DFT results

Calculations on TiIr2PtSi4 (Pm) (-2% uniaxial strain along [010]) with SCAN yield a density of states within about 0.2 eV of the Fermi energy of 0.453 states/eV per atom.
Calculations on In3Se2S (Cm) (+1% biaxial strain in the (100) plane) with PBE0@PBE yield a calculated band gap E<sub>g</sub> of 1.55 eV.